Task: estimate the DFT-LDA result for Hf2Ir (I4/mcm).
Answer: density of states within about 0.2 eV of the Fermi level 0.912 states/eV per atom

Q: What does HISS give for Rh2CoAl3 (P4/mmm)?
A: The calculated band gap is 0.0 eV.